[HSE06 ΔSCF on r²SCAN+rVV10 geometries] α-cristobalite SiO2(101) with 4.9 single silanols per nm², C atom (in C4H12NOSi; bonded to 3 H and C; one of 3 alike) of the adsorbed product of the step O-SiH2(NHtBu)* + OH → O-SiH(NHtBu)(OH)* + H (earlier: SiH2(NHtBu)2 binds at O-H and loses NHtBu as tBuNH2), coverage 0.61 per nm² (remark: not checked against measurements; the product may have lower forms): core-level C 1s binding-energy shift (relative to C bonded to 3 H and C in gaseous SiH2(NHtBu)2) = 0.13 eV
[r²SCAN ΔSCF on r²SCAN+rVV10 geometries] bare Mo(110) surface, C atom (bonded to 3 H and C; one of 6 alike) of intact adsorbed W(NtBu)2(NMe2)2, at a coverage of 0.65/nm² (remark: not checked against measurements; partly dissociated, with a bond stretched by over 18%; at best metastable, as a reacted form is lower): core-level C 1s binding-energy shift (relative to C bonded to 3 H and C in gaseous W(NtBu)2(NMe2)2, after adding the adsorbate-free surface's work function) = -0.78 eV, initial-state part of the C 1s shift (relative to C bonded to 3 H and C in gaseous W(NtBu)2(NMe2)2, after adding the adsorbate-free surface's work function) = 1.53 eV, final-state (screening) part of the C 1s shift (relative to C bonded to 3 H and C in gaseous W(NtBu)2(NMe2)2, after adding the adsorbate-free surface's work function) = -2.31 eV
[HSE06 ΔSCF] model 4 of the polar SiO₂/4H-SiC interfaces, C atom (bonded to 1 C at 1.61 Å and 3 Si at 1.89 to 1.94 Å; 1.3 Å from the defect's centre; 1.2 Å into the 4H-SiC from the interface at the Si face (0001) of 4H-SiC) at a regular C-C bond with added 2 H (charge 0; 0.6 Å into the 4H-SiC from the interface at the Si face (0001) of 4H-SiC) in a stack (remark: atoms' shifts narrowly missed their lab check; one small model of the interface; the named bond stays whole, and another breaks): core-level C 1s binding-energy shift (relative to the same atom without the defect) = -0.03 eV
[PBEsol ΔSCF on r²SCAN+rVV10 geometries] bare Rh(111), C atom (in C5H4; bonded to 2 C, and to 3 Rh of the surface) of the adsorbed product of the step C5H5* → C5H4* + H* (earlier: Cp is adsorbed alone), coverage 1.01 per nm² (remark: not checked against measurements; the product may have lower forms): core-level C 1s binding-energy shift (relative to C bonded to H and 2 C in gaseous CpH, C-C 1.35 to 1.46 Å, after adding the adsorbate-free surface's work function) = -1.11 eV
[PBEsol ΔSCF on r²SCAN+rVV10 geometries] am-Al₂O₃ with a surface F concentration of 7.2 at./nm², C atom (bonded to H, 2 C and Co; one of 5 alike) of intact adsorbed CoCp(CO)2, at a coverage of 0.90/nm² (remark: not checked against measurements; one small patch, and a learned potential made the glass; the surface is metastable, as it has a lower form; a bond of the surface opens): core-level C 1s binding-energy shift (relative to C bonded to H, 2 C and Co in gaseous CoCp(CO)2) = 0.16 eV
[r²SCAN ΔSCF on r²SCAN+rVV10 geometries] ZnO(0001) (wurtzite, hydroxylated, 5.6 bridging OH/nm²), C atom (in C4H9O; bonded to O and 3 C) of the adsorbed product of the step OH* + tBuOH → OtBu* + H2O, at a coverage of 0.92/nm² (remark: not checked against measurements; the slab has an unscreened polarization field; the product may have lower forms): core-level C 1s binding-energy shift (relative to C bonded to O and 3 C in gaseous tBuOH) = -2.23 eV, initial-state part of the C 1s shift (relative to C bonded to O and 3 C in gaseous tBuOH) = -0.77 eV, final-state (screening) part of the C 1s shift (relative to C bonded to O and 3 C in gaseous tBuOH) = -1.46 eV
[r²SCAN ΔSCF on r²SCAN+rVV10 geometries] bare Ru(0001) surface, C atom (bonded to 3 H and N) of intact adsorbed HNEtMe, at a coverage of 0.99/nm² (remark: not checked against measurements): core-level C 1s binding-energy shift (relative to C bonded to 3 H and N in gaseous HNEtMe, after adding the adsorbate-free surface's work function) = -0.65 eV, initial-state part of the C 1s shift (relative to C bonded to 3 H and N in gaseous HNEtMe, after adding the adsorbate-free surface's work function) = 1.84 eV, final-state (screening) part of the C 1s shift (relative to C bonded to 3 H and N in gaseous HNEtMe, after adding the adsorbate-free surface's work function) = -2.49 eV
[RPBE ΔSCF on r²SCAN+rVV10 geometries] bare W(110) surface, C atom (bonded to H and 2 C, and to W of the surface; one of 2 alike) of intact adsorbed benzotriazole, at a coverage of 0.88/nm² (remark: not checked against measurements): core-level C 1s binding-energy shift (relative to C bonded to H and 2 C in gaseous benzotriazole, a mean over 2 such atoms, after adding the adsorbate-free surface's work function) = -1.77 eV
[PBEsol ΔSCF on r²SCAN+rVV10 geometries] a-Si₂N₂O terminated by NH₂ (1.7 nm⁻²), OH (3.4 nm⁻²) and NH (3.4 nm⁻²), C atom (bonded to H, O and C, and to N of the surface) of intact adsorbed butanal, at a coverage of 0.85/nm² (remark: not checked against measurements; one small patch, and a learned potential made the glass; the surface is metastable, as it has a lower form): core-level C 1s binding-energy shift (relative to C bonded to H, O and C in gaseous butanal) = -1.17 eV
[r²SCAN ΔSCF on r²SCAN+rVV10 geometries] hydroxylated (1̄11) surface of monoclinic ZrO₂ with 4.5 bridging OH groups per nm², C atom (in C5H9O2; bonded to 3 H and C; one of 3 alike) of reacted tBuCOOH (split into C5H9O2 (on Zr) and H (on O)), at a coverage of 0.75/nm² (remark: not checked against measurements; other products may be lower): core-level C 1s binding-energy shift (relative to C bonded to 3 H and C in gaseous tBuCOOH, a mean over 3 such atoms) = -0.83 eV, initial-state part of the C 1s shift (relative to C bonded to 3 H and C in gaseous tBuCOOH, a mean over 3 such atoms) = 0.03 eV, final-state (screening) part of the C 1s shift (relative to C bonded to 3 H and C in gaseous tBuCOOH, a mean over 3 such atoms) = -0.86 eV
[HSE06 ΔSCF on r²SCAN+rVV10 geometries] bare Si₀.₅Ge₀.₅(100) in the p(2×2) buckled-dimer reconstruction, C atom (bonded to 3 H and Si; one of 2 alike) of intact adsorbed SiMe2(NMe2)2, at a coverage of 0.82/nm² (remark: not checked against measurements; one random arrangement of the alloy; at best metastable, as a reacted form is lower): core-level C 1s binding-energy shift (relative to C bonded to 3 H and Si in gaseous SiMe2(NMe2)2) = -0.13 eV
[HSE06 ΔSCF on r²SCAN+rVV10 geometries] β-Si₃N₄(0001) (6.0 NH₂/nm², 6.0 NH/nm²), C atom (in C6H18N3Zr; bonded to 3 H and N; one of 6 alike) of the adsorbed product of the step N-H* + Zr(NMe2)4 → N-Zr(NMe2)3* + HNMe2, at a coverage of 0.67/nm² (remark: not checked against measurements; the product may have lower forms): core-level C 1s binding-energy shift (relative to C bonded to 3 H and N in gaseous Zr(NMe2)4, a mean over 8 such atoms) = -1.74 eV